With binary-encounter-Bethe (BEB) theory on G0W0 levels//ωB97X-D3(BJ), we obtain for gaseous Hf(NMe2)3(SMe) (name: tris(dimethylamido)(methanethiolato)hafnium) (remark: not checked against measurements) a total electron ionization cross section at 10 eV of 1.41 Å², a total electron ionization cross section at 12 eV of 3.51 Å², a total electron ionization cross section at 15 eV of 7.63 Å², a total electron ionization cross section at 20 eV of 16.3 Å², a total electron ionization cross section at 30 eV of 28.2 Å² and a total electron ionization cross section at 50 eV of 37.4 Å².
Calculations on a single H adatom on bare InAs(110) with HSE06//r²SCAN+rVV10 (remark: the same calculation in r2SCAN+rVV10 missed its lab check on barriers; the program warned about an electronic state) yield an adatom migration barrier for hopping in the second most favorable direction of 1.304 eV.